Relaxed structures from a DFT study of Au at the coincidence interface of Cu(111) with Si-terminated 3C-SiC(111)

They can include metastable forms and reference structures, such as a clean host or a free molecule. Learned potentials proposed many of the starting structures, and made any amorphous part.

A slab (AuC36Cu90Si36, net moment 5.5 μB), relaxed in r2SCAN with the first 31 atoms held:
163
Lattice="8.8487 2.1895 0 -6.3205 6.5684 0 0 0 35.41" pbc="T T F"
Si -2.102 2.193 14.074
Si 0.854 2.906 14.081
Si 3.801 3.646 14.077
Si -4.214 4.379 14.081
Si -1.255 5.105 14.096
Si 1.691 5.828 14.074
Si -6.311 6.565 14.053
Si -3.354 7.295 14.074
Si -0.404 8.031 14.081
C 4.23 1.941 14.643
C 2.111 4.127 14.643
C 5.064 4.869 14.643
C 1.278 1.195 14.693
C 7.186 2.686 14.693
C -0.829 3.401 14.708
C -2.944 5.589 14.708
C 0.008 6.327 14.708
C 2.941 7.057 14.693
Cu -1.25 2.238 16.516
Cu -0.014 4.308 16.505
Cu -2.566 4.429 16.505
Cu -3.741 6.535 16.516
Cu 1.226 6.544 16.516
Cu -6.311 6.565 16.517
Cu -1.185 6.579 16.505
Cu 1.317 2.078 16.568
Cu 3.895 2.175 16.596
Cu 6.401 2.278 16.568
Cu 2.481 4.3 16.596
Cu 5.029 4.463 16.596
Cu 3.686 6.581 16.568
Au 1.254 7.518 4.617
Si 0.839 2.918 6.467
Si 3.811 3.654 6.466
Si 6.751 4.367 6.524
Si -1.249 5.11 6.523
Si 1.678 5.889 6.501
Si 4.637 6.565 6.524
Si -3.358 7.281 6.466
Si -0.357 8.004 6.501
Si 2.496 8.713 6.493
C 1.258 1.197 7.046
C 4.244 1.936 7.05
C -0.834 3.401 7.114
C 2.111 4.151 7.05
C 5.065 4.861 7.12
C -2.94 5.591 7.114
C 7.17 2.68 7.167
C 0.001 6.312 7.176
C 2.967 7.047 7.167
Si 1.267 1.206 8.987
Si 4.233 1.939 8.992
Si 7.172 2.673 9.046
Si -0.833 3.401 9.024
Si 2.114 4.14 8.992
Si 5.064 4.861 9.026
Si -2.94 5.593 9.024
Si 2.96 7.05 9.046
Si 0.008 6.318 9.054
C -0.406 1.7 9.639
C 2.537 2.427 9.596
C 5.483 3.157 9.645
C -2.519 3.89 9.646
C 0.434 4.612 9.65
C 3.377 5.343 9.645
C -4.625 6.084 9.639
C -1.68 6.811 9.65
C 1.274 7.538 9.662
Si -0.408 1.7 11.54
Si 2.539 2.427 11.528
Si 5.484 3.159 11.548
Si 3.376 5.345 11.548
Si -4.624 6.081 11.54
Si -2.52 3.891 11.552
Si 0.432 4.613 11.554
Si -1.676 6.812 11.554
Si 1.272 7.537 11.551
C -2.092 2.187 12.161
C 0.854 2.907 12.164
C 3.798 3.643 12.154
C -4.21 4.381 12.164
C -1.254 5.106 12.179
C 1.69 5.837 12.168
C -6.31 6.566 12.159
C -3.364 7.293 12.161
C -0.407 8.026 12.171
Cu -0.008 1.45 18.612
Cu 2.555 1.458 18.621
Cu 5.098 1.454 18.613
Cu -1.278 3.648 18.587
Cu 1.256 3.618 18.612
Cu 3.802 3.644 18.629
Cu 6.32 3.659 18.622
Cu 0.019 5.812 18.586
Cu 2.531 5.817 18.621
Cu -5.042 5.853 18.612
Cu -2.504 5.853 18.587
Cu 5.051 5.862 18.614
Cu 1.288 8.011 18.613
Cu 1.268 0.723 20.681
Cu -2.524 2.915 20.675
Cu -0.004 2.906 20.671
Cu 2.532 2.909 20.687
Cu 5.067 2.907 20.689
Cu 7.592 2.905 20.682
Cu -3.782 5.111 20.673
Cu -1.257 5.1 20.659
Cu 1.269 5.093 20.674
Cu 3.801 5.102 20.689
Cu -2.515 7.29 20.674
Cu 0.017 7.281 20.672
Cu 2.541 7.289 20.682
Cu -1.263 2.175 22.739
Cu 1.261 2.177 22.742
Cu 3.795 2.176 22.741
Cu 6.329 2.171 22.742
Cu -2.524 4.368 22.733
Cu 0.001 4.367 22.731
Cu 2.531 4.369 22.741
Cu 5.063 4.366 22.741
Cu -3.789 6.559 22.739
Cu -1.258 6.555 22.732
Cu 1.271 6.555 22.738
Cu 3.8 6.561 22.743
Cu 2.532 8.745 22.752
Cu -0.001 1.444 24.815
Cu 2.52 1.444 24.802
Cu 5.055 1.443 24.802
Cu -1.262 3.634 24.796
Cu 1.262 3.638 24.801
Cu 3.792 3.635 24.801
Cu 6.326 3.629 24.802
Cu -5.056 5.827 24.815
Cu -2.529 5.824 24.796
Cu 0.001 5.827 24.798
Cu 2.531 5.833 24.804
Cu 5.06 5.824 24.802
Cu 1.267 8.014 24.816
Cu -2.53 2.894 26.847
Cu -1.266 5.087 26.846
Cu 1.265 5.091 26.848
Cu -2.535 7.278 26.847
Cu 1.24 0.7 26.895
Cu -0.003 2.892 26.858
Cu 2.527 2.895 26.851
Cu 5.055 2.902 26.852
Cu 7.6 2.886 26.897
Cu -3.801 5.091 26.859
Cu 3.787 5.089 26.852
Cu 0.003 7.281 26.86
Cu 2.528 7.301 26.898
Cu -1.278 2.19 28.87
Cu 1.272 2.192 28.871
Cu 3.781 2.168 28.899
Cu 6.293 2.166 28.872
Cu 5.058 4.349 28.901
Cu -2.533 4.363 28.898
Cu -0.006 4.353 28.898
Cu 2.53 4.365 28.9
Cu -3.771 6.545 28.868
Cu -1.261 6.547 28.898
Cu 1.248 6.526 28.87
Cu 3.804 6.525 28.873

A slab (AuC36Cu90Si36, net moment 7.4 μB), relaxed in r2SCAN with the first 31 atoms held:
163
Lattice="8.8487 2.1895 0 -6.3205 6.5684 0 0 0 35.41" pbc="T T F"
Si -2.102 2.193 14.074
Si 0.854 2.906 14.081
Si 3.801 3.646 14.077
Si -4.214 4.379 14.081
Si -1.255 5.105 14.096
Si 1.691 5.828 14.074
Si -6.311 6.565 14.053
Si -3.354 7.295 14.074
Si -0.404 8.031 14.081
C 4.23 1.941 14.643
C 2.111 4.127 14.643
C 5.064 4.869 14.643
C 1.278 1.195 14.693
C 7.186 2.686 14.693
C -0.829 3.401 14.708
C -2.944 5.589 14.708
C 0.008 6.327 14.708
C 2.941 7.057 14.693
Cu -1.25 2.238 16.516
Cu -0.014 4.308 16.505
Cu -2.566 4.429 16.505
Cu -3.741 6.535 16.516
Cu 1.226 6.544 16.516
Cu -6.311 6.565 16.517
Cu -1.185 6.579 16.505
Cu 1.317 2.078 16.568
Cu 3.895 2.175 16.596
Cu 6.401 2.278 16.568
Cu 2.481 4.3 16.596
Cu 5.029 4.463 16.596
Cu 3.686 6.581 16.568
Au 2.107 4.134 4.614
Si -2.098 2.183 6.479
Si 0.906 2.97 6.532
Si 3.727 3.667 6.535
Si -4.199 4.38 6.47
Si -1.261 5.107 6.47
Si 1.712 5.76 6.532
Si -6.316 6.566 6.476
Si -3.359 7.289 6.47
Si -0.41 8.027 6.48
C 1.274 1.227 7.073
C 4.215 1.954 7.08
C 7.172 2.673 7.099
C -0.821 3.404 7.078
C 5.053 4.857 7.08
C -2.94 5.592 7.103
C 0.02 6.313 7.078
C 2.952 7.039 7.073
C 2.115 4.132 7.326
Si 1.276 1.219 9.004
Si 4.218 1.947 9.011
Si 7.172 2.673 9.005
Si -0.829 3.405 9.009
Si 5.059 4.862 9.011
Si -2.94 5.593 9.005
Si 0.013 6.316 9.009
Si 2.957 7.045 9.004
Si 2.115 4.132 9.138
C -0.411 1.7 9.624
C 5.487 3.16 9.629
C -2.519 3.889 9.626
C -4.628 6.079 9.617
C -1.674 6.809 9.627
C 1.274 7.537 9.624
C 2.541 2.41 9.674
C 0.412 4.623 9.679
C 3.391 5.363 9.674
Si -0.411 1.701 11.532
Si 5.486 3.161 11.54
Si -2.521 3.891 11.544
Si -4.626 6.078 11.53
Si -1.673 6.809 11.544
Si 1.273 7.537 11.532
Si 2.541 2.417 11.562
Si 0.419 4.619 11.568
Si 3.386 5.356 11.562
C -6.311 6.565 12.149
C -2.092 2.188 12.157
C 0.849 2.908 12.169
C 3.802 3.646 12.16
C -4.204 4.386 12.169
C -1.262 5.108 12.185
C 1.69 5.84 12.167
C -3.361 7.282 12.167
C -0.406 8.026 12.16
Cu -0.008 1.45 18.612
Cu 2.555 1.458 18.621
Cu 5.098 1.454 18.613
Cu -1.278 3.648 18.587
Cu 1.256 3.618 18.612
Cu 3.802 3.644 18.628
Cu 6.32 3.659 18.622
Cu 0.019 5.812 18.586
Cu 2.531 5.817 18.621
Cu -5.042 5.852 18.612
Cu -2.504 5.853 18.586
Cu 5.051 5.862 18.614
Cu 1.288 8.01 18.613
Cu 1.269 0.723 20.681
Cu -2.524 2.915 20.675
Cu -0.004 2.906 20.671
Cu 2.532 2.909 20.687
Cu 5.067 2.906 20.689
Cu 7.592 2.905 20.682
Cu -3.782 5.111 20.672
Cu -1.257 5.1 20.659
Cu 1.269 5.093 20.674
Cu 3.801 5.102 20.689
Cu -2.515 7.29 20.674
Cu 0.017 7.28 20.672
Cu 2.541 7.289 20.681
Cu -1.263 2.174 22.739
Cu 1.261 2.177 22.742
Cu 3.795 2.176 22.741
Cu 6.329 2.171 22.742
Cu -2.523 4.368 22.733
Cu 0.001 4.366 22.731
Cu 2.531 4.368 22.741
Cu 5.063 4.366 22.741
Cu -3.789 6.558 22.739
Cu -1.258 6.555 22.732
Cu 1.271 6.555 22.738
Cu 3.8 6.56 22.742
Cu 2.533 8.744 22.752
Cu -0.001 1.443 24.814
Cu 2.521 1.444 24.801
Cu 5.055 1.443 24.802
Cu -1.262 3.634 24.796
Cu 1.263 3.638 24.801
Cu 3.793 3.635 24.801
Cu 6.326 3.628 24.802
Cu -5.056 5.826 24.815
Cu -2.529 5.824 24.796
Cu 0.001 5.827 24.798
Cu 2.531 5.832 24.804
Cu 5.06 5.824 24.801
Cu 1.268 8.013 24.816
Cu -2.53 2.894 26.847
Cu -1.266 5.087 26.846
Cu 1.265 5.09 26.848
Cu -2.535 7.278 26.846
Cu 1.24 0.699 26.895
Cu -0.002 2.891 26.858
Cu 2.527 2.895 26.851
Cu 5.056 2.901 26.852
Cu 7.6 2.885 26.897
Cu -3.801 5.091 26.858
Cu 3.787 5.088 26.852
Cu 0.003 7.281 26.86
Cu 2.528 7.3 26.898
Cu -1.278 2.19 28.869
Cu 1.272 2.191 28.871
Cu 3.781 2.167 28.899
Cu 6.293 2.166 28.872
Cu 5.059 4.349 28.901
Cu -2.533 4.362 28.898
Cu -0.005 4.352 28.898
Cu 2.53 4.365 28.9
Cu -3.771 6.545 28.868
Cu -1.26 6.546 28.898
Cu 1.248 6.526 28.87
Cu 3.804 6.525 28.872
